Crystal, Symmetry, Case, Functional, Result
Zr3GeO8, "I-42m, tetragonal", -, GGA-PBEsol, bulk elastic modulus 215 GPa
LiHfON, P4/mmm, -, HSE, calculated energy gap 0.73 eV
Nd2Ir, "Pnma, orthorhombic", -, r²SCAN, modulus of rigidity 21 GPa; Young's modulus 58 GPa
Tl2Se3, "P61, hexagonal", -, HSE, calculated lowest direct bandgap 0.60 eV; calculated band-gap energy (incl. SOC) 0.54 eV
Al5C3N, "P63mc, hexagonal", (10-10)-oriented surface, r²SCAN, ionisation energy 4.14 eV
CdInSbTe, "R3m, rhombohedral", (01-18)-oriented surface, band alignment in G0W0 (on r²SCAN's bands), G0W0 ionization potential 5.60 eV; electron affinity χ of the lowest-energy surface from G_0W_0 4.80 eV
Co2ZnSi, "P4/mmm, tetragonal", -, GGA-PBEsol, mean E_vac for a set of vacancies 1.29 eV
Ni8GaB15O32, "P1, triclinic", -, r²SCAN+U, theoretical density 4.57 g/cc; decomposition energy (negative if stable) 35 meV/atom